| formula | case | theory | remark | log10 of the net rate per site in s⁻¹ at 150 °C, for this reaction in the absence of competing ones | log10 of the net rate per site in s⁻¹ at 250 °C, for this reaction in the absence of competing ones | log10 of the net rate per site in s⁻¹ at 350 °C, for this reaction in the absence of competing ones |
|---|---|---|---|---|---|---|
| OH-terminated monoclinic HfO2(-111) (2.3 terminal and 2.3 bridging OH nm⁻²) | reaction Hf(NMe2)4 → Hf(NMe2)3* + NMe2* (Hf(NMe2)4 = tetrakis(dimethylamido)hafnium) at a full inhibitor layer of aniline (bound by aniline + OH* → C6H6N* + H2O; 4.6 per nm²), less one molecule per cell,, supercell area 1.31 nm², p_gas = 10 Pa | transition-state theory on rev-vdW-DF2//r2SCAN+rVV10 | not checked against measurements; from a constrained structure, not a true saddle; the final products' energy is unknown; with estimated vibrations | -55.0 | -46.2 | -40.2 |